First-principles data

[DFT-PBEsol] tetragonal Ta2RuAu in P4/nmm, tetragonal: shear modulus = 83 GPa, Young's modulus = 223 GPa